DFT results

| Compound | Space group | Case | Method | Remark | Isotropic ¹⁸¹Ta hyperfine coupling a [MHz] |
|---|---|---|---|---|---|
| monoclinic HfO2 | P21/c | interstitial Ta, charge +2, spin 1/2, about C1 symmetry, nucleus: Ta with 7 O at 2.07 to 2.39 Å and 2 Hf at 2.54 to 2.76 Å, part of the defect and with the most spin | hybrid DFT (HSE06) | transition-metal guests' couplings missed their lab check; much of the isotropic part may be the PAW potential's error; the PAW potential made test molecules' isotropic parts too large; the orbital term is left out, and may be large; the isotropic part lacks core polarization; in a test radical the isotropic part was over 25% off the all-electron value | 203 |
| β-Si3N4 | - | Ta_i, charge +3, spin 1, about S6 symmetry, nucleus: Ta with 6 N at 2.34 Å, part of the defect and with the most spin | hybrid DFT (HSE06) | transition-metal guests' couplings missed their lab check; much of the isotropic part may be the PAW potential's error; the PAW potential made test molecules' isotropic parts too large; the orbital term is left out, and may be large; the isotropic part lacks core polarization; in a test radical the isotropic part was over 25% off the all-electron value | -435 |